First-principles data

zinc-blende magnesium telluride by r²SCAN => formation energy -1.06 eV atom⁻¹; vs experimental value: MgTe (phase not stated): formation enthalpy = -1.085 eV/atom (298.15 K)
Au1 Pd2 Te6 [C2/m, no. 12] by rev-vdW-DF2 => formation energy -0.24 eV atom⁻¹
Ge6 Ir7 Sc4 [Im-3m, no. 229] by r²SCAN => formation energy -0.93 eV atom⁻¹
As1 Sc5 Se4 [Immm, no. 71] by r²SCAN => formation energy -1.79 eV atom⁻¹
Bi1 Ca2 Sn2 [Cmmm, no. 65], spin polarization neglected by r2SCAN+rVV10 => formation energy -0.60 eV atom⁻¹
KNbWO6 [Ima2] by r2SCAN+rVV10 => formation energy -2.62 eV atom⁻¹
K2 Sn1 Te3 [Cmce, no. 64] by r2SCAN+rVV10 => formation energy -0.84 eV atom⁻¹
N3 Sc1 Y2 [C2/m, no. 12] by r²SCAN => formation energy -1.98 eV atom⁻¹
Hf2 Ir1 N1 Zr1 [Cmcm, no. 63] by r²SCAN => formation energy -1.30 eV atom⁻¹
In3 Tm2 [P4/m, no. 83] by r²SCAN => formation energy -0.53 eV atom⁻¹
ordered Mg₀.₅Hg₀.₅Ag [I-4m2, no. 119] by r²SCAN => formation energy -0.12 eV atom⁻¹
Cu2V2O7 [P-1] by r2SCAN+U => formation energy -1.78 eV atom⁻¹
Mg3HgO4 [Pm-3m] by r2SCAN+rVV10 => formation energy -2.11 eV atom⁻¹
As1 Pd2 Se1 [P2₁/c, no. 14] by r2SCAN+rVV10 => formation energy -0.34 eV atom⁻¹
defect chalcopyrite mercury gallium telluride [I-4, no. 82] by r²SCAN => formation energy -0.37 eV atom⁻¹
Ca3Ti2Si3O12 [Ia-3d] by r²SCAN => formation energy -3.27 eV atom⁻¹